Relaxed structures from a DFT study of Ru on Ga's site in Ga3AlAs4 (P-43m)

They can include metastable forms and reference structures, such as a clean host or a free molecule. Learned potentials proposed many of the starting structures, and made any amorphous part.

A periodic cell (Al6As24Ga17Ru, charge -1), relaxed in r2SCAN:
48
Lattice="-5.6712 -5.6712 5.6712 -5.6712 5.6712 5.6712 -5.6712 0 -11.3425" pbc="T T T"
As -7.075 -1.355 -9.907
Ga -8.513 0.062 -8.47
As -9.915 -1.409 -7.092
As -9.931 4.266 -7.055
As -7.188 1.536 -7
Ga -8.414 -2.839 -5.773
Al -11.318 -5.604 -5.663
Al -5.696 0.068 -5.676
Al -11.343 -0.054 -5.62
Ga -8.597 2.833 -5.57
As -9.821 -4.137 -4.342
As -7.081 -1.407 -4.285
As -9.97 1.396 -4.199
As -12.634 -1.56 -4.146
Ga -14.127 -0.076 -2.852
Ru -11.339 -3.094 -2.836
Ga -8.553 -0.075 -2.822
Ga -2.831 0.005 -2.837
Ga -11.343 2.855 -2.834
As -10.046 -1.557 -1.525
As -12.713 1.393 -1.47
As -7.068 -4.242 -1.412
As -4.251 -1.416 -1.416
As -7.121 1.407 -1.437
As -9.938 4.317 -1.433
Ga -8.533 -2.821 -0.036
Al -11.339 -0.055 -0.049
Al -5.683 0.016 -0.009
Ga -8.519 2.862 -0.027
As -9.913 -4.239 1.426
As -12.767 -1.409 1.425
As -7.1 -1.409 1.399
As -9.924 1.403 1.38
As -4.27 1.429 1.411
As -7.084 4.253 1.417
Ga -11.345 -2.83 2.842
Ga -5.661 -2.829 2.827
Ga -8.504 0.014 2.836
Ga -14.168 0.061 2.802
Ga -11.339 2.84 2.809
Ga -5.667 2.84 2.862
As -7.093 -4.237 4.245
As -9.91 -1.409 4.272
As -7.082 1.403 4.291
Ga -8.476 -2.821 5.704
Al -11.328 0.016 5.679
Ga -8.49 2.861 5.697
As -9.889 1.406 7.107

A periodic cell (Al6As24Ga17Ru, charge -1, atomic moments summing to 1.5 μB), relaxed in r2SCAN:
48
Lattice="-5.6712 -5.6712 5.6712 -5.6712 5.6712 5.6712 -5.6712 0 -11.3425" pbc="T T T"
As -7.08 -1.388 -9.913
Ga -8.49 0.047 -8.481
As -9.894 -1.412 -7.083
As -7.098 1.508 -7.075
As -9.942 4.258 -7.065
Al -11.331 -5.625 -5.654
Ga -8.455 -2.857 -5.707
Al -11.353 -0.049 -5.651
Al -5.681 0.045 -5.687
Ga -8.555 2.814 -5.636
As -9.917 -4.16 -4.265
As -7.068 -1.414 -4.275
As -9.95 1.38 -4.225
Ga -14.158 -0.061 -2.851
Ga -5.693 2.838 -2.857
Ru -11.342 -2.84 -2.833
Ga -8.523 -0.061 -2.821
Ga -2.833 -0.004 -2.836
Ga -11.34 2.836 -2.835
As -7.078 -4.247 -1.407
As -9.918 -1.516 -1.402
As -4.249 -1.417 -1.407
As -12.73 1.382 -1.446
As -7.1 1.407 -1.432
As -9.929 4.285 -1.428
Ga -8.468 -2.827 0.039
Al -11.327 -0.046 -0.02
Al -5.675 0.008 0.004
Ga -8.513 2.846 -0.022
As -9.915 -4.252 1.424
As -12.787 -1.411 1.412
As -7.06 -1.406 1.449
As -9.925 1.415 1.399
As -4.257 1.424 1.408
As -7.087 4.252 1.41
Ga -8.505 0.015 2.835
Ga -14.19 0.05 2.809
Ga -11.337 2.838 2.831
Ga -5.67 2.837 2.842
Ga -5.645 -2.834 2.854
As -7.094 -4.251 4.246
As -9.95 -1.407 4.223
As -7.082 1.413 4.273
Ga -8.54 -2.826 5.63
Al -11.335 0.007 5.669
Ga -8.495 2.845 5.692
As -7.093 -1.518 7.076
As -9.908 1.407 7.102

A periodic cell (Al6As24Ga17Ru, charge +1), relaxed in r2SCAN:
48
Lattice="-5.6712 -5.6712 5.6712 -5.6712 5.6712 5.6712 -5.6712 0 -11.3425" pbc="T T T"
As -7.064 1.456 -7.123
Ga -8.502 -2.805 -5.686
Al -11.315 0.004 -5.673
Al -5.633 0.01 -5.677
Ga -8.512 2.862 -5.654
As -7.081 -1.406 -4.272
As -9.926 1.422 -4.254
As -9.959 -4.206 -4.208
As -12.724 -1.456 -4.21
Ga -8.493 0.008 -2.871
Ru -11.348 -2.831 -2.829
Ga -14.187 0.009 -2.801
Ga -2.833 -0.008 -2.838
Ga -5.667 2.836 -2.825
Ga -11.342 2.854 -2.833
As -9.961 -1.457 -1.459
As -15.601 -1.402 -1.393
As -4.25 -1.423 -1.423
As -12.76 1.426 -1.411
As -7.092 1.405 -1.421
As -9.914 4.249 -1.409
Ga -8.494 -2.87 -0.003
Al -11.366 0.006 0.003
Al -5.67 -0.009 -0.009
Al -0.037 0.013 0.009
Ga -8.492 2.825 0.002
As -9.92 -4.248 1.426
As -12.76 -1.405 1.428
As -7.094 -1.42 1.401
As -9.909 1.401 1.407
As -4.271 1.418 1.42
As -7.085 4.247 1.423
Ga -5.667 -2.84 2.82
Ga -8.501 -0.015 2.833
Ga -2.834 0.001 2.803
Ga -11.329 2.833 2.818
Ga -14.175 0.005 2.869
Ga -5.675 2.837 2.853
As -7.088 -4.248 4.242
As -4.253 -1.407 4.246
As -9.912 -1.416 4.266
As -12.735 1.417 4.252
As -7.092 1.4 4.262
Ga -8.513 -2.869 5.668
Al -11.339 -0.011 5.68
Ga -8.513 2.824 5.662
As -9.914 1.405 7.085
As -7.096 4.247 7.082

A periodic cell (Al6As24Ga17Ru, charge +3, atomic moments summing to 1.5 μB), relaxed in r2SCAN:
48
Lattice="-5.6712 -5.6712 5.6712 -5.6712 5.6712 5.6712 -5.6712 0 -11.3425" pbc="T T T"
As -7.042 1.48 -7.137
Ga -8.469 -2.769 -5.714
Al -11.303 0.011 -5.683
Al -5.603 -0.007 -5.659
Ga -8.537 2.9 -5.633
As -7.066 -1.407 -4.265
As -9.917 1.411 -4.255
As -9.981 -4.177 -4.191
As -12.73 -1.454 -4.202
Ga -8.466 0.016 -2.884
Ru -11.346 -2.819 -2.827
Ga -14.214 0.016 -2.785
Ga -2.828 -0.016 -2.837
Ga -11.332 2.845 -2.841
Ga -5.672 2.829 -2.812
As -9.956 -1.448 -1.459
As -4.246 -1.418 -1.425
As -12.762 1.423 -1.416
As -7.087 1.402 -1.411
As -9.917 4.238 -1.41
Ga -8.467 -2.878 0.022
Al -11.382 0.013 0.014
Al -5.663 -0.011 -0.009
Al -0.065 0 -0.011
Ga -8.487 2.817 0.009
As -9.921 -4.231 1.43
As -12.756 -1.403 1.437
As -7.083 -1.409 1.403
As -9.896 1.391 1.405
As -4.268 1.429 1.434
As -7.086 4.249 1.421
Ga -5.663 -2.842 2.807
Ga -8.506 -0.035 2.836
Ga -2.851 -0.031 2.774
Ga -11.305 2.821 2.816
Ga -14.158 -0.018 2.9
Ga -5.703 2.82 2.854
As -7.086 -4.228 4.237
As -4.26 -1.408 4.242
As -12.734 1.433 4.243
As -9.927 -1.41 4.266
As -7.11 1.39 4.264
As -4.279 4.268 4.271
Ga -8.544 -2.882 5.641
Al -11.349 -0.011 5.676
Ga -8.523 2.817 5.656
As -9.918 1.402 7.079
As -7.089 4.235 7.082

A periodic cell (Al6As24Ga17Ru, charge -3, atomic moments summing to 1.4 μB), relaxed in r2SCAN:
48
Lattice="-5.6712 -5.6712 5.6712 -5.6712 5.6712 5.6712 -5.6712 0 -11.3425" pbc="T T T"
As -7.077 -1.378 -9.909
Ga -8.514 0.015 -8.44
As -9.935 -1.435 -7.055
As -7.13 1.443 -7.055
Ga -8.469 -2.887 -5.683
Al -5.719 0.027 -5.676
Ga -8.539 2.784 -5.662
Al -11.374 -0.037 -5.619
As -9.883 -4.218 -4.283
As -12.652 -1.522 -4.178
As -7.096 -1.417 -4.248
As -9.944 1.396 -4.217
Ru -11.344 -3.018 -2.833
Ga -5.693 -2.832 -2.831
Ga -8.552 -0.056 -2.769
Ga -2.836 0.015 -2.835
Ga -11.339 2.825 -2.836
As -10.023 -1.524 -1.498
As -12.731 1.397 -1.456
As -7.103 -4.25 -1.41
As -15.585 -1.417 -1.423
As -4.26 -1.404 -1.408
As -7.084 1.444 -1.428
As -9.933 4.294 -1.432
Al -11.302 -0.037 -0.054
Ga -8.541 -2.77 -0.033
Al -16.963 0.029 0.009
Al -5.674 0.036 0.01
Ga -8.517 2.865 -0.021
As -9.915 -4.251 1.405
As -12.746 -1.434 1.383
As -7.085 -1.392 1.428
As -9.935 1.435 1.409
As -4.235 1.424 1.413
As -7.081 4.268 1.41
Ga -11.332 -2.821 2.815
Ga -14.169 0.018 2.766
Ga -8.503 0.044 2.838
Ga -5.648 2.841 2.83
Ga -5.678 -2.823 2.857
As -9.924 -1.392 4.246
As -7.096 -4.253 4.266
As -7.072 1.438 4.265
Ga -8.467 -2.769 5.703
Al -11.337 0.034 5.664
Ga -8.494 2.865 5.692
As -9.926 1.441 7.099
Ga -8.453 -0.055 8.437

A periodic cell (Al6As24Ga17Ru, charge -2, atomic moments summing to 0.7 μB), relaxed in r2SCAN:
48
Lattice="-5.6712 -5.6712 5.6712 -5.6712 5.6712 5.6712 -5.6712 0 -11.3425" pbc="T T T"
As -7.076 -1.346 -9.906
Ga -8.506 0.084 -8.46
As -9.899 -1.406 -7.085
As -9.938 4.266 -7.069
As -7.165 1.538 -7.012
Ga -8.41 -2.858 -5.759
Al -11.312 -5.598 -5.667
Al -5.703 0.074 -5.684
Al -11.369 -0.072 -5.624
Ga -8.605 2.813 -5.594
As -9.848 -4.134 -4.34
As -7.076 -1.403 -4.282
As -12.675 -1.588 -4.199
As -9.977 1.375 -4.199
Ga -5.672 -2.825 -2.856
Ru -11.34 -3.052 -2.841
Ga -8.559 -0.091 -2.794
Ga -2.836 0.013 -2.841
Ga -11.342 2.851 -2.839
As -10.007 -1.583 -1.482
As -12.707 1.375 -1.482
As -7.075 -4.231 -1.408
As -4.252 -1.407 -1.412
As -7.115 1.418 -1.44
As -9.935 4.323 -1.442
Al -11.314 -0.069 -0.056
Ga -8.508 -2.792 -0.005
Al -5.682 0.029 -0.001
Ga -8.523 2.868 -0.034
As -9.914 -4.236 1.42
As -12.786 -1.405 1.404
As -7.071 -1.398 1.429
As -9.929 1.417 1.382
As -4.261 1.442 1.398
As -7.088 4.262 1.407
Ga -11.366 -2.82 2.815
Ga -5.649 -2.822 2.845
Ga -8.506 0.027 2.83
Ga -14.177 0.084 2.782
Ga -5.668 2.843 2.847
As -7.098 -4.237 4.24
As -9.944 -1.396 4.232
As -7.083 1.416 4.283
Ga -8.503 -2.79 5.659
Al -11.331 0.026 5.668
Ga -8.488 2.87 5.699
As -9.896 1.418 7.102
Ga -8.453 -0.093 8.454

A periodic cell (Al6As24Ga17Ru, charge -2, atomic moments summing to 2.2 μB), relaxed in r2SCAN:
48
Lattice="-5.6712 -5.6712 5.6712 -5.6712 5.6712 5.6712 -5.6712 0 -11.3425" pbc="T T T"
As -7.085 -1.406 -9.915
Ga -8.501 -0.001 -8.449
As -9.932 -1.434 -7.058
As -7.065 1.422 -7.1
Ga -8.511 -2.887 -5.651
Al -5.704 -0.004 -5.675
Ga -8.499 2.782 -5.692
As -9.946 -4.246 -4.239
As -12.73 -1.437 -4.238
As -7.099 -1.425 -4.242
As -9.93 1.405 -4.243
Ru -11.342 -2.846 -2.835
Ga -5.69 -2.834 -2.823
Ga -8.522 -0.015 -2.798
Ga -2.833 0.01 -2.836
Ga -11.34 2.822 -2.835
As -7.103 -4.26 -1.415
As -15.58 -1.424 -1.427
As -9.951 -1.437 -1.435
As -4.257 -1.41 -1.413
As -12.75 1.407 -1.427
As -7.071 1.435 -1.419
As -9.924 4.266 -1.425
Ga -8.522 -2.796 -0.018
Al -16.977 -0.003 0.006
Al -11.314 -0.008 -0.018
Al -5.667 0.015 0.012
Ga -8.509 2.849 -0.011
As -9.918 -4.26 1.404
As -12.749 -1.434 1.386
As -7.082 -1.41 1.431
As -9.927 1.436 1.425
As -4.233 1.412 1.416
As -7.08 4.26 1.415
Ga -11.335 -2.829 2.811
Ga -14.18 -0.001 2.777
Ga -8.506 0.016 2.836
Ga -5.649 2.837 2.825
Ga -5.676 -2.829 2.859
As -9.93 -1.41 4.241
As -7.081 1.435 4.246
As -7.09 -4.26 4.267
Ga -8.487 -2.795 5.686
Al -11.343 0.015 5.662
Al -5.695 -0.009 5.689
Ga -8.499 2.849 5.68
As -9.938 1.436 7.089
Ga -8.486 -0.014 8.467

A periodic cell (Al6As24Ga17Ru, atomic moments summing to 0.7 μB), relaxed in r2SCAN:
48
Lattice="-5.6712 -5.6712 5.6712 -5.6712 5.6712 5.6712 -5.6712 0 -11.3425" pbc="T T T"
As -7.085 -1.388 -9.923
As -7.144 1.497 -7.06
Al -11.347 -5.625 -5.66
Ga -8.452 -2.82 -5.734
Al -11.328 -0.019 -5.652
Al -5.668 0.043 -5.69
Ga -8.565 2.854 -5.621
As -9.873 -4.172 -4.286
As -7.077 -1.402 -4.285
As -12.694 -1.484 -4.184
As -9.947 1.413 -4.231
Ga -8.518 -0.028 -2.856
Ru -11.346 -2.939 -2.84
Ga -14.165 -0.023 -2.827
Ga -2.833 0.004 -2.841
Ga -11.341 2.856 -2.839
As -9.994 -1.489 -1.494
As -15.611 -1.397 -1.396
As -4.254 -1.414 -1.424
As -12.734 1.414 -1.447
As -7.104 1.411 -1.438
As -9.925 4.284 -1.426
Ga -8.514 -2.842 -0.026
Al -11.354 -0.021 -0.027
Al -5.681 0.006 -0.012
Ga -8.508 2.845 -0.018
As -9.918 -4.243 1.416
As -12.762 -1.411 1.417
As -7.101 -1.413 1.398
As -9.923 1.408 1.39
As -4.27 1.421 1.413
As -7.087 4.253 1.415
Ga -11.337 -2.829 2.837
Ga -5.669 -2.832 2.822
Ga -14.17 0.025 2.824
Ga -8.505 0.007 2.829
Ga -2.841 0.025 2.837
Ga -11.34 2.84 2.814
Ga -5.674 2.84 2.85
As -7.093 -4.239 4.245
As -4.251 -1.41 4.247
As -9.908 -1.41 4.265
As -12.743 1.42 4.251
As -7.089 1.407 4.273
Ga -8.497 -2.84 5.688
Al -11.334 0.005 5.675
Ga -8.503 2.849 5.676
As -9.905 1.412 7.093

A periodic cell (Al6As24Ga17Ru, charge +2, atomic moments summing to 0.8 μB), relaxed in r2SCAN:
48
Lattice="-5.6712 -5.6712 5.6712 -5.6712 5.6712 5.6712 -5.6712 0 -11.3425" pbc="T T T"
As -7.037 1.456 -7.124
As -9.946 4.267 -7.065
Ga -8.477 -2.792 -5.689
Al -11.309 0.012 -5.683
Al -5.614 0.002 -5.671
Ga -8.531 2.875 -5.653
As -7.065 -1.41 -4.269
As -9.921 1.411 -4.252
As -9.989 -4.201 -4.206
As -12.716 -1.451 -4.216
Ga -8.477 0.006 -2.881
Ru -11.351 -2.821 -2.828
Ga -14.203 0.008 -2.788
Ga -2.832 -0.011 -2.839
Ga -5.672 2.832 -2.82
Ga -11.338 2.85 -2.838
As -9.97 -1.453 -1.452
As -4.251 -1.417 -1.421
As -12.759 1.42 -1.414
As -7.092 1.401 -1.417
As -9.911 4.245 -1.414
Ga -8.477 -2.876 0.013
Al -11.371 0.014 0.015
Al -5.668 -0.009 -0.007
Al -0.057 0.008 0.001
Ga -8.486 2.821 0.006
As -9.92 -4.237 1.428
As -12.758 -1.409 1.424
As -7.088 -1.413 1.406
As -9.905 1.402 1.407
As -4.276 1.423 1.426
As -7.084 4.251 1.42
Ga -5.662 -2.842 2.817
Ga -8.502 -0.014 2.833
Ga -2.85 -0.014 2.788
Ga -11.315 2.831 2.822
Ga -14.16 -0.005 2.881
Ga -5.689 2.836 2.85
As -7.09 -4.236 4.24
As -12.731 1.425 4.247
As -9.919 -1.409 4.262
As -4.255 -1.413 4.252
As -7.094 1.4 4.263
Ga -8.534 -2.876 5.653
Al -11.343 -0.011 5.677
Ga -8.521 2.821 5.657
As -9.915 1.402 7.083
As -7.096 4.242 7.084

A periodic cell (Al12As48Ga35Ru, atomic moments summing to 0.7 μB), relaxed in r2SCAN:
96
Lattice="5.6712 11.3425 5.6712 5.6712 5.6712 -11.3425 -5.6712 11.3425 -5.6712" pbc="T T T"
As 1.373 18.484 -15.505
Ga 0.004 14.191 -14.172
As 1.432 15.603 -12.756
As 4.242 24.09 -12.758
Al 5.656 5.7 -11.307
Al 5.654 11.335 -11.335
Al -0.005 11.351 -11.343
Ga 2.841 14.176 -11.338
Al 0.019 17.028 -11.35
Ga 2.856 19.844 -11.327
Al 5.67 22.687 -11.336
As 4.232 9.894 -9.931
As 1.399 12.775 -9.921
As 7.075 12.754 -9.927
As -1.421 15.619 -9.934
As 4.255 15.606 -9.923
As 1.425 18.433 -9.921
As 4.259 21.277 -9.918
Ga 2.857 5.707 -8.513
Ru 5.648 8.548 -8.529
Ga 2.827 11.35 -8.522
Ga 8.483 11.317 -8.506
Ga -2.845 11.351 -8.501
Ga -0.021 14.192 -8.5
Ga 5.672 14.179 -8.505
Ga 2.838 17.016 -8.498
Ga 5.669 19.853 -8.506
Ga 2.838 22.692 -8.508
As 4.338 7.143 -7.13
As 7.07 9.819 -7.113
As 1.414 9.937 -7.102
As -1.436 12.764 -7.066
As 4.255 12.754 -7.098
As 1.415 15.599 -7.086
As 7.086 15.608 -7.09
As 4.257 18.437 -7.082
As 9.924 18.444 -7.081
As 1.415 21.277 -7.093
As 7.069 21.289 -7.106
As 4.252 24.117 -7.087
Ga 2.834 2.845 -5.669
Ga -2.833 8.516 -5.668
Ga 2.854 8.525 -5.696
Al 0.001 11.343 -5.67
Al 5.665 11.307 -5.7
Ga 2.837 14.17 -5.675
Ga 8.499 14.174 -5.676
Al 0.002 17.017 -5.665
Al 5.671 17.016 -5.667
Ga 2.832 19.856 -5.67
Ga 8.479 19.865 -5.696
Ga -2.859 14.194 -5.645
As 1.435 7.087 -4.276
As -1.418 9.938 -4.254
As 4.252 9.933 -4.251
As 7.079 12.743 -4.277
As 1.412 12.764 -4.256
As -1.414 15.604 -4.25
As 4.249 15.6 -4.258
As 9.915 15.594 -4.256
As 7.084 18.445 -4.262
As 4.244 21.284 -4.255
As 1.413 18.441 -4.25
Ga 0.013 8.511 -2.851
Ga -0.002 2.843 -2.832
Ga -2.838 5.682 -2.837
Ga 2.838 5.677 -2.83
Ga 5.673 8.507 -2.837
Ga -2.83 11.361 -2.829
Ga 2.837 11.35 -2.832
Ga 0.003 14.181 -2.828
Ga 5.673 14.177 -2.847
Ga 2.838 17.02 -2.833
Ga -0.006 19.855 -2.822
Ga 5.665 19.857 -2.842
As 1.407 4.266 -1.414
As -1.406 7.093 -1.423
As 4.259 7.092 -1.412
As 1.423 9.924 -1.418
As -1.401 12.758 -1.404
As 4.26 12.767 -1.414
As 1.418 15.609 -1.417
As 7.102 15.613 -1.434
As 4.258 18.439 -1.416
As 1.405 21.292 -1.393
Ga 2.835 8.5 0.008
Al 0.013 11.338 0.006
Al 5.672 11.341 0.002
Ga 2.838 14.185 0.001
Al 5.673 17.012 -0.005
As 4.252 9.929 1.42
As 1.419 12.767 1.418
As 7.08 12.769 1.414
As 4.253 15.609 1.417
As 1.412 18.447 1.412
Ga 2.84 11.349 2.84

A periodic cell (Al12As48Ga35Ru, charge -1, atomic moments summing to 1.4 μB), relaxed in r2SCAN:
96
Lattice="5.6712 11.3425 5.6712 5.6712 5.6712 -11.3425 -5.6712 11.3425 -5.6712" pbc="T T T"
As 1.353 18.393 -15.574
Ga 0.004 14.185 -14.179
As 1.424 15.591 -12.755
As 4.23 18.421 -12.756
As 4.241 24.084 -12.76
Ga 2.852 8.537 -11.338
Al 5.646 11.336 -11.347
Ga 2.833 14.169 -11.344
Al 0.014 17.015 -11.341
Al 5.657 17.012 -11.346
Ga 2.822 19.87 -11.339
Al 5.671 22.683 -11.34
As 4.281 9.909 -9.916
As 7.076 12.735 -9.918
As 1.406 12.759 -9.928
As -1.415 15.598 -9.923
As 4.253 15.59 -9.921
As 1.425 18.425 -9.916
As 7.083 18.423 -9.926
As 4.262 21.269 -9.917
Ga 2.886 5.712 -8.5
Ga 0.018 8.506 -8.51
Ru 5.699 8.523 -8.535
Ga 2.848 11.328 -8.544
Ga 8.46 11.296 -8.469
Ga -0.011 14.169 -8.509
Ga 5.666 14.162 -8.5
Ga 2.83 17.002 -8.498
Ga 5.672 19.85 -8.503
Ga 2.838 22.687 -8.503
As 4.369 7.131 -7.129
As 1.436 9.926 -7.091
As 7.015 9.885 -7.052
As -1.421 12.745 -7.083
As 4.247 12.743 -7.086
As 1.403 15.588 -7.081
As 7.085 15.591 -7.086
As 4.257 18.421 -7.085
As 9.923 18.426 -7.082
As 1.411 21.264 -7.088
As 7.083 21.27 -7.095
As 4.254 24.107 -7.086
Ga 2.834 2.842 -5.669
Al 0.01 5.675 -5.67
Ga -2.826 8.504 -5.679
Ga 2.881 8.488 -5.705
Al 0.009 11.329 -5.678
Al 5.678 11.352 -5.65
Ga 2.832 14.166 -5.675
Ga 8.509 14.173 -5.665
Al -0.025 16.99 -5.663
Al 5.68 17.013 -5.662
Ga 2.831 19.842 -5.674
Al 5.67 22.684 -5.677
Ga -2.876 14.132 -5.649
As 1.435 7.088 -4.266
As -1.405 9.918 -4.261
As 4.251 9.928 -4.253
As 4.253 15.593 -4.257
As 9.929 15.595 -4.264
As 1.41 18.408 -4.265
As 7.104 18.433 -4.263
As 4.258 21.26 -4.259
As 1.412 12.753 -4.249
As 7.086 12.774 -4.235
As -1.449 15.578 -4.247
Ga 0.014 8.506 -2.851
Ga -2.853 11.335 -2.862
Ga -0.001 2.829 -2.824
Ga 2.827 5.659 -2.833
Ga 5.665 8.5 -2.841
Ga 2.835 11.336 -2.83
Ga -0.021 14.164 -2.83
Ga 5.679 14.196 -2.821
Ga 2.835 17.005 -2.833
Ga -0.008 19.821 -2.845
Ga 2.838 22.673 -2.839
As 1.413 4.248 -1.405
As -1.414 7.097 -1.433
As 4.248 7.078 -1.414
As 1.415 9.921 -1.407
As 4.255 12.762 -1.413
As 1.409 15.588 -1.417
As 7.108 15.622 -1.419
As 4.262 18.426 -1.424
As 1.415 21.241 -1.44
Ga 2.825 8.486 0.012
Al 5.67 11.339 0.003
Ga 2.836 14.177 0.007
Al 0.011 22.661 -0.02
As 4.251 9.916 1.414
As 7.087 12.758 1.417
As 4.263 15.597 1.417
As 1.419 18.433 1.41
Ga 2.838 11.339 2.839
Ga 2.835 17.014 2.832

A periodic cell (Al12As48Ga35Ru, charge +1), relaxed in r2SCAN with forces of up to 0.12 eV/Å left:
96
Lattice="5.6712 11.3425 5.6712 5.6712 5.6712 -11.3425 -5.6712 11.3425 -5.6712" pbc="T T T"
As 1.374 18.471 -15.545
Ga 0.005 14.17 -14.174
Ga 2.84 17.012 -14.145
As 1.42 15.585 -12.752
As 4.247 24.089 -12.752
As 4.258 12.743 -12.744
Al 0.003 11.339 -11.334
Ga 2.852 14.178 -11.33
Al 0.031 17.017 -11.342
Ga 2.849 19.822 -11.335
As 4.294 9.883 -9.88
As 1.429 12.752 -9.925
As -1.41 15.602 -9.94
As 4.262 15.604 -9.919
As 1.422 18.431 -9.914
As 4.254 21.272 -9.925
As 7.088 24.098 -9.922
Ga -0.004 8.508 -8.504
Ru 5.673 8.517 -8.507
Ga -2.838 11.343 -8.505
Ga 2.832 11.347 -8.472
Ga 0.005 14.182 -8.502
Ga 5.677 14.187 -8.5
Ga 2.844 17.014 -8.496
Ga 5.679 19.845 -8.5
Ga 0.004 19.852 -8.502
Ga 2.838 22.68 -8.498
As 4.3 7.131 -7.138
As 1.406 9.929 -7.078
As 7.051 9.876 -7.125
As -1.428 12.76 -7.077
As 4.257 12.769 -7.084
As 1.417 15.6 -7.083
As 7.092 15.602 -7.082
As 4.257 18.437 -7.081
As 1.414 21.27 -7.083
As 7.101 21.275 -7.077
As 4.263 24.097 -7.086
Al 0.003 5.674 -5.677
Ga -2.834 8.504 -5.662
Ga 2.836 8.532 -5.668
Al 5.648 11.34 -5.671
Al -0.004 11.352 -5.656
Ga -2.831 14.205 -5.665
Ga 2.834 14.184 -5.663
Ga 8.502 14.171 -5.674
Al 0.01 17.027 -5.666
Al 5.668 17.011 -5.672
Al 11.316 17.014 -5.668
Ga 8.508 19.819 -5.673
Ga 2.835 19.855 -5.667
Ga 2.841 25.516 -5.675
As 1.427 7.085 -4.261
As 7.095 12.743 -4.262
As -1.403 15.601 -4.254
As 4.256 15.6 -4.251
As 9.928 15.584 -4.253
As 7.08 18.429 -4.252
As -1.423 9.93 -4.245
As 4.254 9.927 -4.247
As 1.42 12.763 -4.249
As 1.421 18.441 -4.242
As 4.255 21.27 -4.248
Ga 8.506 17.007 -2.863
Ga 0.006 2.838 -2.84
Ga -2.83 5.669 -2.837
Ga 2.852 5.678 -2.837
Ga 0.009 8.507 -2.823
Ga 2.838 11.351 -2.827
Ga 0.011 14.183 -2.829
Ga 5.674 14.175 -2.845
Ga 2.84 17.017 -2.829
Ga -0.004 19.852 -2.825
As 1.426 4.256 -1.424
As 4.26 7.092 -1.412
As 1.421 9.928 -1.411
As -1.401 12.757 -1.413
As 4.261 12.767 -1.414
As 1.423 15.6 -1.412
As 7.099 15.6 -1.417
As 4.256 18.436 -1.412
As 1.419 21.277 -1.397
Al 0.036 5.67 0.006
Ga 2.847 8.514 0.002
Al 0.012 11.343 0.011
Al 5.676 11.349 0.001
Ga 2.843 14.185 0.004
Al 0.004 17.009 0.002
As 1.422 7.099 1.422
As 4.264 9.93 1.419
As 1.426 12.765 1.422
As 7.093 12.763 1.418
As 4.265 15.602 1.417
Ga 2.839 5.669 2.813
Ga 2.836 11.337 2.833
As 4.259 12.76 4.246

A periodic cell (Al12As48Ga35Ru, charge -2, atomic moments summing to 2.2 μB), relaxed in r2SCAN:
96
Lattice="5.6712 11.3425 5.6712 5.6712 5.6712 -11.3425 -5.6712 11.3425 -5.6712" pbc="T T T"
As 1.391 18.45 -15.574
Ga 2.831 11.346 -14.172
Ga 0.003 14.2 -14.177
Ga 2.823 22.662 -14.13
As 4.252 12.762 -12.756
As 1.417 15.621 -12.764
As 4.238 18.427 -12.763
Ga 2.819 14.185 -11.359
Al -0.035 17.027 -11.36
Ga 2.821 19.892 -11.367
Ga 2.854 8.549 -11.319
Al 5.639 11.32 -11.325
Al 0.001 11.351 -11.349
As 4.283 9.902 -9.903
As 7.086 12.736 -9.92
As 1.408 12.773 -9.935
As -1.419 15.594 -9.917
As 4.252 15.593 -9.932
As 1.418 18.431 -9.947
As 7.08 18.423 -9.928
As 4.265 21.274 -9.922
Ga 2.85 11.322 -8.558
Ga 2.85 5.689 -8.458
Ga 0.022 8.504 -8.51
Ru 5.672 8.505 -8.507
Ga -2.819 11.339 -8.503
Ga -0.004 14.173 -8.517
Ga 5.671 14.163 -8.51
Ga 2.826 17.017 -8.521
Ga 8.511 17.017 -8.499
Ga 5.672 19.858 -8.508
Ga 2.838 22.694 -8.513
As 4.284 7.106 -7.111
As 1.441 9.918 -7.092
As 7.06 9.903 -7.109
As 4.253 12.742 -7.095
As -1.397 12.755 -7.095
As 1.416 15.595 -7.092
As 7.089 15.591 -7.085
As 4.255 18.425 -7.093
As 9.921 18.427 -7.071
As 1.412 21.268 -7.095
As 7.077 21.27 -7.093
As 4.253 24.111 -7.09
Ga 2.83 2.839 -5.665
Al -0.003 5.665 -5.659
Ga 2.851 8.45 -5.692
Ga -2.823 8.512 -5.675
Al 0.014 11.323 -5.691
Al 5.7 11.324 -5.691
Al -5.636 11.36 -5.655
Ga -2.851 14.126 -5.653
Ga 2.839 14.164 -5.684
Ga 8.524 14.185 -5.656
Al -0.013 16.996 -5.672
Al 5.683 17.02 -5.667
Ga 2.835 19.847 -5.678
As -1.392 9.916 -4.262
As 4.255 9.916 -4.274
As 1.414 12.751 -4.259
As 7.079 12.767 -4.252
As -1.432 15.594 -4.256
As 4.254 15.594 -4.263
As 9.928 15.619 -4.251
As 1.415 18.418 -4.266
As 7.104 18.425 -4.256
As 4.261 21.263 -4.262
As 1.403 7.081 -4.239
Ga 5.667 8.497 -2.853
Ga -2.848 11.357 -2.89
Ga -0.001 2.829 -2.814
Ga 2.816 5.654 -2.83
Ga -0.007 8.493 -2.833
Ga 2.837 11.318 -2.848
Ga -0.017 14.171 -2.842
Ga 5.664 14.175 -2.828
Ga 2.839 17.008 -2.836
Ga 0.017 19.851 -2.838
As 1.416 4.246 -1.397
As 4.249 7.081 -1.419
As 1.413 9.918 -1.413
As 4.243 12.745 -1.419
As 1.409 15.595 -1.418
As 7.068 15.588 -1.409
As -1.402 18.447 -1.419
As 4.261 18.426 -1.42
As 1.423 21.267 -1.424
Ga 2.824 8.488 0.011
Al -0.013 11.344 -0.013
Al 5.671 11.34 0.002
Ga 2.831 14.174 0.002
Al 0.002 17.026 0.003
As 4.253 9.921 1.414
As 7.088 12.754 1.424
As 4.25 15.59 1.424
As 1.421 18.44 1.417
